Calculated properties

Formula & Case & Theory & Remark & Vertical ionization energy from occupied level 19 (counted from the HOMO, degenerate levels as one) [eV] & Vertical ionization energy from occupied level 20 (counted from the HOMO, degenerate levels as one) [eV] & Vertical ionization energy from occupied level 21 (counted from the HOMO, degenerate levels as one) [eV] & Vertical ionization energy from occupied level 22 (counted from the HOMO, degenerate levels as one) [eV] & Vertical ionization energy from occupied level 23 (counted from the HOMO, degenerate levels as one) [eV] & Vertical ionization energy from occupied level 24 (counted from the HOMO, degenerate levels as one) [eV] \\
\hline
gaseous Co(tmeda) & name: (tetramethylethylenediamine)cobalt & G0W0@ωB97X-D3(BJ)//ωB97X-D3(BJ) & not checked against measurements; a ground state's spin is unsure & 15.5 & 16.0 & 16.1 & 16.5 & 17.2 & 19.4 \\